formula	case	functional	remark	shortest V-N bond distance [Å]	largest bond length d(V–N) [Å]	V(adsorbate)-Si(surface) bond distance [Å]	z − z(top heavy atom of the adsorbate-free surface) [Å]
H/Si(100)-(2×1) (1 ML, one H per dimer atom)	V atom (in C6H18N3V; bonded to 3 N, and to Si of the surface) of the adsorbed product of the step Si-H* + V(NMe2)4 → Si-V(NMe2)3* + HNMe2, adsorption density 0.85 nm⁻²	r2SCAN+rVV10	the product may have lower forms	1.83	1.85	2.55	2.6